Simulation summary

Compound & Symmetry & System & Theory & Strain perpendicular to the (0001) plane [%] \\
\hline
γ-InSe & R3m, #160 & +1.2% biaxial strain parallel to (0001) & r2SCAN+D3(BJ) & -0.909 \\
trigonal MoV5 & P-3m1, #164 & -1.2% biaxial strain parallel to (0001) & DFT (r2SCAN) & 1.948 \\
rhombohedral BaCO3 & R3m, #160 & +0.5% biaxial strain parallel to (0001) & hybrid DFT (HSE06) & -0.709 \\
rhombohedral PtSnHfSe6 & R3, #146 & +1.2% biaxial strain parallel to (0001) & r2SCAN+D3(BJ) & -1.204 \\
rhombohedral MgCdSSe & R3m, #160 & -0.75% biaxial strain parallel to (0001) & DFT (r2SCAN) & 0.621 \\
trigonal PbSnGe2Te6 & P312, #149 & +0.5% biaxial strain parallel to (0001) & r2SCAN+rVV10 & -0.174 \\
Hf3S2SeTe3 & R3 & -2% biaxial strain in the (0001) plane & r2SCAN+D3(BJ) & 1.014 \\
rhombohedral SrBaF2 & R-3m, #166 & -1.5% biaxial strain parallel to (0001) & DFT (r2SCAN) & 1.112 \\
trigonal GaIn2Te3 & P-3m1, #164 & -2% biaxial strain parallel to (0001) & DFT (r2SCAN) & 1.845 \\
trigonal Y2CN2O2 & P-3m1, #164 & -1.5% biaxial strain parallel to (0001) & DFT (r2SCAN) & 1.101 \\
rhombohedral RhLa2 & R-3m, #166 & -2.4% biaxial strain parallel to (0001) & DFT (r2SCAN) & 4.369 \\
rhombohedral Sn6AuNi5 & R-3, #148 & -0.75% biaxial strain parallel to (0001) & DFT (r2SCAN) & 0.678 \\
rhombohedral Al3In2As3P2 & R3m, #160 & -1% biaxial strain parallel to (0001) & DFT (r2SCAN) & 0.534 \\
trigonal AlAgSe2 & P3m1, #156 & -1.5% biaxial strain parallel to (0001) & DFT (r2SCAN) & 0.814 \\
TiSnTe4 & P3m1 & +1.5% biaxial strain in the (0001) plane & r2SCAN+rVV10 & -1.875 \\
trigonal GaCu2ScO4 & P-3m1, #164 & +1.5% biaxial strain parallel to (0001) & DFT (r2SCAN) & -0.719 \\
Ba2IrCu & R3m & -0.75% biaxial strain in the (0001) plane & DFT (r2SCAN) & 0.256 \\
trigonal AlB3P2As2 & P3m1, #156 & +2% biaxial strain parallel to (0001) & DFT (r2SCAN) & -0.413 \\
rhombohedral Sn2CdPb2S5 & R-3m, #166 & -1.5% biaxial strain parallel to (0001) & DFT (r2SCAN) & 1.560 \\
trigonal CaRbSbI6 & P312, #149 & +0.75% biaxial strain parallel to (0001) & hybrid DFT (HSE06) & -1.128 \\
trigonal WSTe & P-3m1, #164 & +0.8% biaxial strain parallel to (0001) & r2SCAN+D3(BJ) & -0.334 \\
GaAlSb2 & R3m & -1.2% biaxial strain in the (0001) plane & DFT (r2SCAN) & 0.604 \\
β-Si3N4 & P6_3/m, #176 & +1.5% biaxial strain parallel to (0001) & DFT (r2SCAN) & -0.545 \\
rhombohedral GeSb2S4 & R-3m, #166 & -1% biaxial strain parallel to (0001) & r2SCAN+rVV10 & 0.898 \\